Computed values

At the DFT-PBE level, monoclinic Ge<sub>2</sub>Sb<sub>2</sub>Te<sub>5</sub> in Cm shows a formation energy per atom of -0.1 eV/atom. In the lab, Ge2Sb2Te5 (layered tetradymite-like, P-3m1) shows a formation enthalpy of -96.16 kJ/mol (298 K, silver-saturated, extrapolated from 455-505 K, EMF of galvanic cells).

According to DFT (LDA), tetragonal ordered Ba<sub>0.5</sub>Ca<sub>0.5</sub>Pd<sub>2</sub>Bi<sub>2</sub> in I4/mmm (remark: doubtful: it includes the strain energy of another functional's geometry) has a formation energy per atom of -0.4 eV/atom.

At the DFT-PBEsol level, PbBiSbTe4 in I-4m2 shows a formation energy per atom of -0.1 eV/atom.

According to PET-OMat-S (machine-learned potential), tetragonal SrHg<sub>2</sub>Si<sub>2</sub> in I4/mmm has a formation energy per atom of -0.2 eV/atom.